Simulation summary

formula; space group; theory; remark; mixing energy relative to VTa2Nb2 and HfTa2Nb2 in the C2/m structure [meV per atom]
triclinic HfVTa4Nb4; P-1, No. 2; LDA; doubtful: it includes the strain energy of another functional's geometry; 0.490